We ran HSE06 on Bi$_2$GaSbTe$_6$ (space group Cm) (remark: doubtful: the cells may differ in a second way, such as a distortion that only some of them made, so their differences needn't come from the stated change) and found that its calculated band gap is 0.64 eV.
We ran PBEsol on NpS (space group Fm-3m) and found that its bulk modulus is 106 GPa.
We ran HSE06 on Ba$_6$Bi$_3$O$_2$ (space group I4/mmm) and found that its density of states within about 0.4 eV of the Fermi level is 0.581 states/eV per atom.
We ran SevenNet-0 (machine-learned potential) on PbBiAsS$_5$ (space group P$\bar{1}$) and found that its lowest optical phonon at the zone centre (negative if imaginary) is 25.83 cm⁻¹.
When PtNi$_4$ (space group Immm) is calculated with r2SCAN, the net magnetic moment is 0.67 μB per atom.
When PbGeSeO$_6$ (space group P312) (+0.75% [0001] uniaxial strain) is calculated with MACE-MPA-0 (machine-learned potential), the energy relative to the unstrained cell is 0.248 meV/atom and the uniaxial stress, positive in tension is 0.803 GPa.
When MnFe$_2$In$_3$ (space group P4/mmm) is calculated with PBEsol (remark: not the ground state), the bulk modulus is 102 GPa.
We ran r2SCAN on LaCrRh$_6$ (space group P4/mmm) and found that its density is 10.97 g/cm³, its mean distance to the nearest neighbour is 2.644 Å, its lattice constant a is 3.915 Å, its lattice constant c is 7.983 Å and its mean distance from the La site to its 12 nearest neighbours is 2.924 Å.
When ordered TiGe$_{0.4}$Si$_{0.6}$ (space group P2/m) (3 GPa) is calculated with r2SCAN, the lattice constant a is 6.711 Å, the lattice constant b is 2.762 Å, the lattice constant c is 8.115 Å, the density is 5.345 g/cm³, the mean distance to the nearest neighbour is 2.692 Å and the shortest distance from Ge to its first shell of neighbours is 2.716 Å.
When Y2SiCrO8 (space group I-4) is calculated with HSE06, the density is 4.732 g/cm³, the mean distance to the nearest neighbour is 1.762 Å, the lattice constant a is 4.936 Å, the lattice constant c is 11.12 Å and the mean distance from the Cr site to its 4 nearest neighbours is 1.634 Å.
We ran HSE06+D3(BJ) on C$_6$Br$_6$ (space group P2$_1$/c) (remark: doubtful) and found that its hole mass (harmonic mean over directions) is 1.497 m_e.
When Bi$_2$SbSe$_4$ (space group Imma) is calculated with HSE06 (remark: without LO-TO splitting), the highest zone-center phonon frequency is 170 cm⁻¹.
We ran SCAN on MgYAu$_2$ (space group P6$_3$/mmc) (remark: doubtful: it includes the strain energy of another functional's geometry) and found that its formation energy is -1.01 eV per atom.
We ran PBEsol+SOC on Ir$_4$Mn (space group C2/m) and found that its net magnetic moment is 0.00 μB per atom.
When lead hafnate (PbHfO$_3$) (space group Amm2) is calculated with PBEsol+U, the hole mass (harmonic mean over directions) is 0.565 m_e.
When PdAu (space group Pm-3m) is calculated with PBEsol, the calculated band gap is 0.00 eV.